crystal  space group  case  functional  remark  result
cubic ruthenium aluminide  Pm-3m  freestanding 2.95 nm (110) film, 14 atomic planes, ordered array of 7.9 H adatoms per nm² on the upper surface  DFT (r2SCAN)  a slightly lower magnetic state may exist  density of states at the Fermi level (per atom of the conductor) 0.778 states/(eV atom)
hexagonal molybdenum phosphide  P-6m2  isolated [0001] nanowire with a diameter of 0.59 nm, made, modeled as a periodic Mo3P3 cell of 6 atoms  DFT (r2SCAN)  -  density of states at the Fermi level 0.0843 states/(eV atom)
TiSi  Pnma  antisite disorder, long-range order parameter 0.90, where 1 is ordered and 0 random  DFT-PBEsol  run without spin, though such a defect may be magnetic  density of states at the Fermi level 0.49 states/(eV atom); energy above the perfect crystal 0.143 eV/atom
hexagonal ruthenium  P63/mmc  H atoms randomly occupying interstitial sites, c = 3.1/100 per lattice site  DFT-PBEsol  -  density of states at the Fermi level 0.88 states/(eV atom)
cubic iridium  Fm-3m  random substitution of iridium by silicon, c = 5.8/100 per lattice site  LDA on PBEsol geometries  -  density of states at the Fermi level 0.87 states/(eV atom)
cubic tantalum carbide  Fm-3m  randomly located tantalum vacancy defects (V_Ta), 12.0 defects per 100 lattice sites, i.e. 24% of the Ta sublattice  DFT-PBEsol  some light atoms bonded to each other  density of states at the Fermi level 0.31 states/(eV atom)
tetragonal molybdenum disilicide  I4/mmm  freestanding 1.13 nm (110) film, 5 monolayers  RPBE on rescaled r2SCAN geometries  -  density of states at the Fermi level 0.315 states/(eV atom)
Mo  Im-3m  free-standing 0.67 nm thick (110) film, 3 atomic layers, with 7.1 F atoms/nm² adsorbed in an ordered layer on the top face  RPBE on rescaled r2SCAN geometries  -  density of states at the Fermi level (per atom of the conductor) 0.723 states/(eV atom)
orthorhombic Al-Ni compound Al3Ni  Pnma  randomly located nickel vacancy defects (V_Ni), 6.2 defects per 100 lattice sites, i.e. 25% of the Ni sublattice  r2SCAN on PBEsol geometries  -  density of states at the Fermi level 0.29 states/(eV atom)
cubic rhodium aluminide  Pm-3m  freestanding 3.13 nm (100) film, atomic layers: 21, termination: Al on both faces  DFT (r2SCAN)  magnetic here, unlike the bulk, perhaps spuriously  density of states at the Fermi level 0.281 states/(eV atom)
cubic platinum  Fm-3m  freestanding 1.76 nm (100) film, 9 monolayers  RPBE on rescaled PBEsol geometries  -  density of states at the Fermi level 2.41 states/(eV atom)
hexagonal tantalum nitride  P-6m2  freestanding 1.3 nm (0001) film, atomic layers: 9, termination: Ta on both faces  PBEsol on rescaled r2SCAN geometries  functionals differ widely on its moments  density of states at the Fermi level 0.318 states/(eV atom)
CuAl2  I4/mcm  free-standing 3.96 nm thick (110) film, 37 atomic layers, both faces Al-terminated and cut 1.35 Å above the next Al layer  PBEsol on rescaled r2SCAN geometries  -  density of states at the Fermi level 0.352 states/(eV atom)
TiSi2  Fddd  randomly placed interstitial H atoms, 11.9 per 100 lattice sites  LDA on PBEsol geometries  -  density of states at the Fermi level 0.21 states/(eV atom)
amorphous-phase Sc80Al20  -  melt-quench model  LDA on PBEsol geometries  a learned potential made the glass  density of states at the Fermi level 1.4 states/(eV atom)
hexagonal osmium  P63/mmc  isolated [10-10] nanowire with a diameter of 1.16 nm, made, 36 atoms in one repeat length  PBEsol on rescaled r2SCAN geometries  functionals differ widely on its moments  density of states at the Fermi level 1.34 states/(eV atom)